Computed values

monoclinic La6SbPSe4 (C2/m) | WC | DOS within ~0.4 eV of E_F 0.512 states/eV per atom
monoclinic Mo-W-Pt compound Mo5WPt2 (C2/m) | r2SCAN+SOC | DOS within ~0.4 eV of E_F 0.788 states/eV per atom
thortveitite (scandium pyrosilicate) (C2/m) | PET-OMAD-S (machine-learned potential) | bulk elastic modulus 164 GPa
triclinic Na2TlBiI4Br2 (P1) | PBEsol+D3(BJ) | formation energy -1.28 eV per atom
tetragonal calcium platinum indium nitride (Ca2PtInN) (P4/mmm) | DFT-r2SCAN | theoretical density 6.648 g/cm³ | avg. NN distance r_NN 2.440 Å | unit cell dimension a 5.072 Å | lattice parameter c 3.923 Å | average nearest-neighbor distance at the 2-coordinate Pt site 1.961 Å
orthorhombic Pb2ZnSSe2 (Imm2) | DFT-PBEsol | CBM effective mass 0.19 m_0
tetragonal Pb4S2SeTe (I-4m2), at 1.5 gigapascals | HISS | volume 28.4 Å³/atom
trigonal calcium yttrium silver germanide (CaYAg2Ge2) (P-3m1) | DFT-PBEsol | lowest q = 0 optical phonon frequency ν_opt (minus sign if imaginary) -49.45 1/cm
YGaCu2Te4 (P2/m) | DFT-r2SCAN | lowest q = 0 optical phonon frequency ν_opt (minus sign if imaginary) -50.23 1/cm
orthorhombic WMoCSi (Pmm2) | LDA (VWN) | DOS within ~0.2 eV of E_F 0.476 states/eV per atom | Fermi-surface average of v_F 3.831 10⁵ m/s
rhombohedral lutetium orthoaluminate (LuAlO3) (R-3c), constrained to the LaAlO3 lattice | HSE06+BSE | refractive index n at 589 nm with electron-hole interaction 2.089 [experiment: unstrained LuAlO3 (Pnma): refractive index 1.94 (single crystal, at 365 nm, Ce-activated)]
tetragonal Cs2CaI2Cl2 (I4/mmm) | r2SCAN+D3(BJ) | formation energy -2.23 eV per atom